Computed values

compound & space group & case & theory & remark & result \\
\hline
AlIn5Sb6 & P31m & - & r²SCAN & - & average electron effective mass 0.03 mₑ \\
Cl6Pb2Pd (001) & P21/c & 16.1 Å thick film & GGA-PBEsol & - & E_vac − E_VBM 6.30 eV \\
Bi3AsSe3 & P21/m & Te substituting for Se (site 1 of 3), 1 in 12 & HSE & doubtful: it includes the strain energy of another functional's geometry & energy of substitution 0.26 eV \\
Al3Ga2N5 & Imm2 & substitutional silicon on the gallium site, 1/10 substitution & r²SCAN & - & unit-cell parameter a 3.120 Å; unit-cell parameter b 15.60 Å; lattice parameter c 4.403 Å; average bond length at the dopant site (4 nearest neighbors) 1.782 Å; relative variation of the volume per atom -0.778 % \\